According to DFT-LDA, the (100) surface of HgS (mercury sulfide) in P42/mnm (14.3-Å-thick slab) (remark: doubtful: it includes the strain energy of another functional's geometry) has a γ_surf of 0.22 J/m2.
According to r²SCAN, the (100) surface of CaAg2GeSi in I4mm (6.4-Å-thick slab) has a γ_surf of 1.07 J/m2.
At the HSE level, the (100) surface of RhPd4Ni4 in I4/mmm (7.9-Å-thick slab) (remark: doubtful: it includes the strain energy of another functional's geometry) shows a γ_surf of 1.37 J/m2.
According to r²SCAN, the (110) surface of Ti4RuFe3 in P4/mmm (10.4-Å-thick slab) has a γ_surf of 2.87 J/m2.
At the PET-MAD-S 1.6 (machine-learned potential) level, the (10-10) surface of TaIrAl in P-62m (19.3-Å-thick slab) shows a γ_surf of 2.56 J/m2.
According to r²SCAN, the (010) surface of Hf2Te3 in P21/m (9.7-Å-thick slab) has a γ_surf of 0.67 J/m2.
According to r²SCAN, the (001) surface of LuBiO4 in P2/c (5.4-Å-thick slab) (remark: doubtful: it includes the strain energy of another functional's geometry) has a γ_surf of 1.11 J/m2.
At the PET-OMat-S (machine-learned potential) level, the (110) surface of Cr3CN in Cmcm (7.9 Å film) shows a γ_surf of 2.52 J/m2.
According to HSEsol, the (001) surface of YCu3P2 in C2/m (6.3-Å-thick slab) (remark: doubtful: it includes the strain energy of another functional's geometry) has a γ_surf of 1.04 J/m2.
According to GGA-PBEsol, the (100) surface of BaAg2AlSe4 in I222 (10.4-Å-thick slab) (remark: doubtful: a label or description may not fit the structure that was computed) has a γ_surf of 0.38 J/m2.
According to GGA-PBEsol, the (110) surface of LaPdGa4 in Cmcm (12.5-Å-thick slab) has a γ_surf of 1.17 J/m2.
According to r2SCAN+SOC, the (100) surface of Mg2YAu2 in I4/mmm (4.0-Å-thick slab) (remark: doubtful: it includes the strain energy of another functional's geometry) has a γ_surf of 1.07 J/m2.
According to PET-OMAD-S (machine-learned potential), the (10-10) surface of SrCa2MgAu4 in R-3m (4.3-Å-thick slab) has a γ_surf of 0.67 J/m2.
According to optB88-vdW, the (001) surface of Zr3Au2Zn4 in C2/m (7.0-Å-thick slab) (remark: doubtful: it includes the strain energy of another functional's geometry) has a γ_surf of 1.65 J/m2.
At the r²SCAN level, the (110) surface of double perovskite Ba2CaTeO6 (5.9-Å-thick slab) shows a γ_surf of 1.21 J/m2.
According to r²SCAN, the (100) surface of Hg2Zn3S5 in Imm2 (3.9-Å-thick slab) has a γ_surf of 0.32 J/m2.